| Crystal | Symmetry | System | Functional | Remark | Result |
|---|---|---|---|---|---|
| the reaction PtCl2(CO)2* → PtCl2(CO)* + CO* on Si-terminated PtSi(011) (axes b < a < c) precovered with 3.8 CH3 per nm² | - | 1.58 nm² cell | r2SCAN+rVV10//rev-vdW-DF2 | the same calculation in rev-vdW-DF2 missed its lab check on clean surfaces' barriers; only an estimate, as no saddle converged; the clean surface's value is doubtful; further bonds break past the saddle | difference in gas-referenced transition-state energy between the covered and clean surfaces (covered − clean) 0.08 eV |
| aqueous Si-F bond hydrolysis in the halogen-etched Si model cluster Si(SiH3)3-F | - | 6 further explicit waters, in pure water, associative path | LC-ωPBE-D3(BJ)/SMD//B3LYP-D4 | this method missed its lab check; the change with temperature is unreliable; rough, as its top isn't a saddle | common logarithm of the transition-state theory (TST) rate per bond per second in pure water at 80 °C 2.7 |
| Si2Cl6(ads) → SiCl2SiCl3(ads) + Cl(ads) on Si-terminated C54-TiSi2(111), Cl-precovered at 8.8 nm⁻² | - | 1.36 nm² cell | optB88-vdW//rev-vdW-DF2 | the same calculation in rev-vdW-DF2 missed its lab check on clean surfaces' barriers; the surface itself rearranges; the layer rearranges into a lower form than its reference; the layer has a lower arrangement that the search missed; counts from the reactant's rearranged layer; the search may have missed a lower arrangement of the layer; may include a further rebuilding of the surface | activation energy from the adsorbed reactant 1.93 eV |
| Pt | Fm-3m | Ar_i defect, Ar takes a site of Pt and pushes that atom out, under 1 bar of Ar, if no compound forms | PBEsol on rescaled r2SCAN geometries | not checked against measurements; run without spin, though r2SCAN would give the crystal moments; the small cell strains the interstitial, raising its energy | log10 of the argon solubility (atoms per host atom) at 100 °C -156.9; log10 of the argon solubility (atoms per host atom) at 400 °C -89.6; log10 of the argon solubility (atoms per host atom) at 800 °C -58.4 |
| Cu/Os(0001) (single adatom, B step, triangular microfacet) | - | - | transition-state theory on PBEsol with r2SCAN+rVV10's prefactor | the same calculation in r2SCAN+rVV10 missed its lab check on barriers | per-path rate constant for interlayer hopping down the step at 25 °C 24000 s⁻¹; per-path rate constant for interlayer hopping down the step at 100 °C 950000 s⁻¹; per-path rate constant for interlayer hopping down the step at 250 °C 6.2e+07 s⁻¹; per-path rate constant for interlayer hopping down the step at 400 °C 6.2e+08 s⁻¹ |
| gallium zinc oxide (amorphous, 1 Ga per 5 Zn) | - | O atom (bonded to 4 Zn; 3.86 Å from the defect) at an O vacancy (charge 0; the missing O was bonded to 1 Ga and 3 Zn; nearest metals Zn at 1.5 Å, Zn at 1.6 Å, Zn at 1.6 Å, Ga at 2.6 Å and Zn at 3.2 Å) | DFT (r2SCAN) | such values missed their lab check; a learned potential made the glass | ¹⁷O NMR quadrupolar coupling parameter C_Q 3.51 MHz; electric field gradient asymmetry parameter 0.22 |
| Zn/Au(111) (single adatom, B step, triangular microfacet) | - | - | DFT-PBEsol | the same calculation in r2SCAN+rVV10 missed its lab check on metal adatoms | ΔE_ads at the bottom of the step, from the free atom (negative for exothermic adsorption) -2.029 eV |
| wurtzite AlN | P63mc | Sc on Al's site next to a vacancy of N, charge -2, spin 1/2, about C1 symmetry, nucleus: Sc with 3 N at 2.13 to 2.18 Å, part of the defect and with the most spin | hybrid DFT (HSE06) | transition-metal guests' couplings missed their lab check; the orbital term is left out, and may be large | ⁴⁵Sc principal hyperfine coupling constant (smallest in magnitude) -14.9 MHz; scandium-45 principal hyperfine parameter of second-largest magnitude 17.0 MHz; ⁴⁵Sc A-tensor principal component of largest magnitude 89.4 MHz; ⁴⁵Sc contact hyperfine coupling due to core spin polarization -40.9 MHz |
| Ru | P6_3/mmc | in shear on (11-20) along [0001], other stresses relaxed | DFT (r2SCAN) | not checked against measurements; in r2SCAN an instability sets in before the peak | critical engineering shear strain at the stress peak 17.5 % |
| AlAs (F-43m) with Se on 3.12% of the As sites (6.8×10²⁰ cm⁻³) | - | periodic array of neutral dopants, at the undoped r2SCAN lattice, no spin-orbit coupling | LAK on r2SCAN geometries | not checked against measurements | shift with doping of the lowest-lying state of the split conduction band minimum (CBM) -0.122 eV; spectral weight carried by the lowest level arising from the conduction-band-edge splitting 32 %; E(2nd-lowest split CBM level, doped) − E_CBM(undoped) -0.003 eV; Bloch spectral weight of the next-to-lowest level of the split CB edge 67 % |
| the reaction Rh(MeCp)(chd)* → Rh(chd)* + (MeCp)* on Rh(111) precovered with 1.3 (MeCp) per nm² | - | 1.57 nm² cell, chd: 1,3-cyclohexadiene | optB88-vdW//rev-vdW-DF2 | the same calculation in rev-vdW-DF2 missed its lab check on clean surfaces' barriers; the saddle is mainly another motion than the bond's breaking | activation energy from the adsorbed reactant 0.64 eV |
| reactant adduct in the vapor-phase ligand-exchange step InHCl2 + BH3 → InH2Cl + BH2Cl | - | singlet | PW6B95-D3(BJ)//ωB97X-D3(BJ) | not checked against measurements | enthalpy change from the free reactants at 298 K -102.5 kJ/mol |
| bilayer of H-WSeTe (Te-W-Se from the bottom) on H-WSeTe (Se-W-Te from the bottom) in AbA BcB stacking | - | sites lettered from the bottom, anions in capitals | DFT (LDA) | not checked against measurements | theoretical E_gap 1.26 eV |
| gas-phase electron-impact process WOCl4·py + e⁻ → WOCl3·py + Cl⁺ + 2 e⁻ | - | py: pyridine | ωB97M-V//ωB97X-D3(BJ) | not checked against measurements | thermochemical threshold at 0 K 15.27 eV |
| indium gallium oxide (amorphous, 1 In per 2 Ga) | - | O atom (bonded to 1 In and 2 Ga; 3.11 Å from the defect) at an O vacancy holding one H (charge +1; as H on metal; the missing O was bonded to 3 Ga; nearest metals Ga at 1.6 Å, Ga at 2.8 Å, Ga at 2.9 Å, In at 3.1 Å and Ga at 3.5 Å) | HSE06 on r2SCAN geometries | such values missed their lab check; a learned potential made the glass | ¹⁷O NMR quadrupolar coupling parameter C_Q 6.51 MHz |
| P42/nmc tetragonal HfO2 containing 6.25% scandium and 6.25% phosphorus on the metal sites | - | stress-free, one quasi-random Hf28Sc2P2O64 cell | DFT (LDA) | the same calculation in r2SCAN+rVV10 missed its lab check; the tetragonal cell is distorted, and is tetragonal only on average; the cell is held, and may deform if free; linear only in small fields | one third of the trace of the static dielectric tensor at fixed strain 45.5; lowest principal low-frequency permittivity at constant strain, electronic plus ionic 26.2; intermediate principal value of the clamped static dielectric tensor 36.3; ε_max^S (static, largest principal value) 73.8 |
| (101)-oriented alpha-cristobalite SiO2 with a silanol number of 4.9 OH/nm2 (all single silanols) | - | reaction O-Sn(OMe)3* + H2O → O-Sn(OH)(OMe)2* + MeOH (co-reactant's ligand exchange; following O-H* + Sn(OMe)4 → O-Sn(OMe)3* + MeOH; the grafted Sn is bonded to one O and one OH of the surface), 1.63 nm² cell | r2SCAN+rVV10 | not checked against measurements | adsorption energy E_ads of the reactant (negative = exothermic) -0.98 eV; reaction energy after byproduct desorption, relative to the separated reactants 0.06 eV; overall reaction energy at the most favourable site found (isolated reactants → isolated products) 0.01 eV; energy change on going from infinitely separated reactants to surface-bound products, before any desorb -0.97 eV; desorption energy of the gas-phase product 1.04 eV |
| surface reaction SiCl2OCH3* → SiClOCH3* + Cl* over ZrSi2(021), Si-terminated, axes c < a < b | - | - | harmonic transition-state theory on optB88-vdW//rev-vdW-DF2 | the same calculation in rev-vdW-DF2 missed its lab check on barriers | log10 of the forward rate constant in s⁻¹ at 200 °C 3.4; log10 of the forward rate constant in s⁻¹ at 300 °C 5.0; log10 of the forward rate constant in s⁻¹ at 400 °C 6.2; log10 of the site-normalized backward rate constant in s⁻¹ at unit coverages, 300 °C 2.4 |
| hydrogen-passivated (2×1) reconstruction of the germanium (001) surface, outside the reaction site | - | reaction GeH3SiH3(g) → GeH3* + SiH3* (dissociative adsorption) at the two atoms of one dimer (bare Ge and bare Ge), 2.56 nm² cell | RPBE//r2SCAN+rVV10 | not checked against measurements | E_ads before reaction (negative = bound) 0.24 eV; reaction energy from separated reactants to product -1.20 eV |
| a shorted capacitor of wurtzite Al0.67Sc0.33N (0001) on Al(111) and under Ru(0001) | - | 8 cation planes thick, ordered alloy with zigzag chains of the rarer cation, fcc Al and hcp Ru strained to fit the film, abrupt single-domain model, polarized away from the top interface, at the interface that the polarization points away from | r2SCAN+rVV10 | not checked against measurements | areal density of contacts between aluminum in the film and ruthenium in the electrode 13.3 per nm²; minimum d(Al–Ru) across the interface (film Al, electrode Ru) 2.69 Å; average Al(film)–Ru(electrode) bond length 2.91 Å |
| perovskite (SrZrO3)_8 cell with Y occupying 1 and Ta occupying 1 of the Zr positions | - | lowest arrangement found, stress-free, space group P-1, pseudocubic axes a ≤ b ≤ c | DFT-PBEsol | the same calculation in r2SCAN+rVV10 missed its lab check | wavenumber of the soft transverse optical phonon polarised along a 76 cm-1; frequency of the soft mode polarized along b 88 cm-1; soft-mode frequency (E ∥ c) 147 cm-1; ratio of the soft-mode dielectric strength to the ionic permittivity along a 0.11; relative contribution of the soft mode to the lattice dielectric constant along b 0.19; soft-mode dielectric strength normalised to the sum over all polar phonons (E ∥ c) 0.12 |
| Al on P's site in free-standing monolayer phosphorene | - | - | r2SCAN+rVV10 | - | favoured charge state q for E_F in the middle of the gap 0.00 e |
| gas-phase proton-transfer reaction HfH3F + H2 → HfH4 + HF | - | - | collision-limit rate theory on ωB97M-V//ωB97X-D3(BJ) | this method missed its lab check on rates; no saddle was found, and the real rate may be far lower | log10 per-collision reaction probability (upper bound, 100 °C, high-pressure limit) -33.9; log10 per-collision reaction probability (upper bound, 200 °C, high-pressure limit) -26.7; log10 per-collision reaction probability (upper bound, 300 °C, high-pressure limit) -22.1; log10 per-collision reaction probability (upper bound, 400 °C, high-pressure limit) -18.9 |
| indium gallium oxide (amorphous, 1 In per 5 Ga) | - | H atom (of a hydroxyl; nearest O at 1.043 and 1.44 Å; its O has Ga at 1.88 Å (which has 4 O), Ga at 1.89 Å (5 O)) at interstitial H (charge +1; as a hydroxyl; nearest metals Ga at 2.3 Å, Ga at 2.6 Å, Ga at 2.8 Å, Ga at 2.8 Å and Ga at 2.8 Å) | HSE06 on r2SCAN geometries | such values missed their lab check, which had only other elements; a learned potential made the glass | ²H C_Q 0.117 MHz; electric field gradient asymmetry parameter 0.09 |
| monoclinic ZrO2 | - | Ti_Zr–N_O center, charge 0, spin 1/2, on the O site with 3 Zr at a mean 2.09 Å, about C1 symmetry, nucleus: O with 1 Ti at 1.86 Å and 2 Zr at 2.15 to 2.22 Å, 2.66 Å from the atom with the most spin | hybrid DFT (HSE06) | this charge is never the stable one | isotropic part of the ¹⁷O hyperfine tensor -13.0 MHz; ¹⁷O anisotropic HFCC A_aniso (A∥ = A_iso + 2A_aniso) -9.31 MHz; ¹⁷O quadrupole coupling constant -1.43 MHz; asymmetry parameter η 0.59; net spin within the atom's Voronoi cell 0.057 electrons; integrated s spin density inside the atomic PAW sphere 0.002 electrons |
| reaction Si2H6* → 2 SiH3* on Si-terminated MnP-type RhSi(011) (axes b < a < c) precovered with 4.4 CH2CHCH2 per nm² | - | 1.58 nm² cell | r2SCAN+rVV10//rev-vdW-DF2 | not checked against measurements; an adsorbed state may be short-lived | reaction energy with each species adsorbed separately -1.65 eV |
| cleavage of SiCl2F2* into SiCl2F* and F* on CsCl-structured RuSi(110) with Ru/Si termination and 12.3 preadsorbed F per nm² | - | 0.97 nm² cell | harmonic transition-state theory on r2SCAN+rVV10//rev-vdW-DF2 | the same calculation in rev-vdW-DF2 missed its lab check on clean surfaces' barriers; the layer has a lower arrangement that the search missed; the surface itself rearranges; counts from the reactant's rearranged layer; may include a further rebuilding of the surface; only an estimate, as no saddle converged | log10(reaction probability per collision from the gas) at 300 °C, site blocking by the layer ignored -20.1 |
| Ir(C2H4)2(acac) adsorbed on Ir(211) precovered with 1.6 acac per nm² | - | 1.82 nm² cell, acac: acetylacetonate | r2SCAN+rVV10//rev-vdW-DF2 | the same calculation in rev-vdW-DF2 missed its lab check on clean surfaces; it may split as it lands; the layer has a lower arrangement that the search missed; the search may have missed a lower arrangement of the layer | change in E_ads with respect to the pristine surface (positive = less strongly bound) 1.18 eV |
| the gas-phase ligand exchange PtH(CH3)2Cp + AlH3 → PtH2(CH3)Cp + AlH2(CH3) | - | - | PBE0-D3(BJ)//ωB97X-D3(BJ) | not checked against measurements | enthalpy of the singlet transition state for step 1 of 2 relative to the separated reactants at 298 K 21.6 kJ/mol |
| beta-Si3N4 | P63/m | B on Si's site next to Hf on Si's site, charge 0, spin 1/2, about Cs symmetry, nucleus: Hf with 5 N at 1.97 to 2.62 Å, part of the defect, 2.04 Å from the atom with the most spin | hybrid DFT (HSE06) | the isotropic part lacks core polarization | hafnium-177 hyperfine interaction tensor eigenvalue closest to zero -16.1 MHz; intermediate-magnitude principal value of the ¹⁷⁷Hf hyperfine tensor -29.9 MHz; largest-magnitude principal value of the ¹⁷⁷Hf hyperfine tensor -30.8 MHz |
| TiSi | Pnma | vacancy-mediated Hf diffusion, on Ti's site, paired with a vacancy of Ti, axes b < c < a | RPBE on r2SCAN geometries | not checked against measurements | impurity–vacancy binding energy (positive if attractive) 0.04 eV |
| ZrO2 (polar orthorhombic Pca2₁) doped with Zn on 3.12% of the cation sublattice and charge-balanced by vacancies on 1.56% of O sites | - | (111) film at -2% biaxial strain, one quasi-random Zr31ZnO63 cell, uniform polarization reversal through the tetragonal structure | HSE06 on r2SCAN+rVV10 geometries | not checked against measurements | switching barrier E_b 22.7 meV per formula unit |